DFT results

Compound & Space group & Theory & Result & experiment \\
\hline
GeSi₂P₄ & P1̄ & r2SCAN+rVV10 & volume 16.9 Å³ per atom & - \\
Fe₃GaAl₂ & C2/m & r²SCAN & net moment 0.00 μB per atom & - \\
L21 Co₂ZrAl & - & r²SCAN & energy of formation -0.51 eV per atom & - \\
FeO & C2/c & r2SCAN+U & energy of formation -1.43 eV per atom & FeO (wuestite, Fm-3m): formation enthalpy = -272.04 kJ/mol (298.15 K) \\